Computed values

According to HSE06 hybrid DFT, C on O's site next to Mg on Hf's site in monoclinic HfO2 [P21/c] (charge 0, spin 1, on the O site with 3 Hf at a mean 2.08 Å, about C1 symmetry, nucleus: Hf with 6 O at 2.03 to 2.28 Å and 1 C at 2.47 Å, 2.47 Å from the atom with the most spin) (remark: the ground state is unsure; the isotropic part lacks core polarization) has a principal component of A(¹⁷⁷Hf) with the smallest absolute value of 44.4 MHz, an intermediate-magnitude principal value of the ¹⁷⁷Hf hyperfine tensor of 44.6 MHz and a hafnium-177 hyperfine interaction tensor eigenvalue farthest from zero of 58.8 MHz.